Computed values

[DFT (PBEsol)] Ti2Ir2BiSb (No. 115): reciprocal of the direction-averaged inverse hole effective mass = 0.498 m0, Voigt–Reuss–Hill shear modulus = 57.96 GPa, Young's modulus (Voigt–Reuss–Hill average) = 155.4 GPa, single-crystal elastic constant C11 = 241.5 GPa, single-crystal elastic constant C12 = 119.7 GPa
[DFT-LDA] Ge3Al5 (No. 65): cell volume per atom = 17 Å³ per atom
[HSE06 hybrid DFT] HfPdZn2 (No. 216): lowest Γ-point phonon frequency excluding acoustic modes (imaginary reported as negative) = 121.0 1/cm
[rVV10] Ag2P2O7 (No. 12), +1.12% shear strain between [001] and [010] (remark: doubtful: the gap is so narrow that the bands may be crossed or inverted): calculated smallest direct gap = 0.244 eV
[DFT-LDA] Ti3S4Se2 (P3m1): electronic density of states near the Fermi level (within about 0.2 eV) = 0.247 states/eV per atom
[r2SCAN meta-GGA] CsSnFBr2 (No. 11), at 3 GPa (remark: without LO-TO splitting): top zone-centre optical mode = 449 1/cm
[DFT (PBEsol)] RbK3S2 (No. 115): cell volume per atom = 34 Å³ per atom
[r2SCAN meta-GGA] Rb2AgTlI4 (P2/m): cell volume per atom = 43 Å³ per atom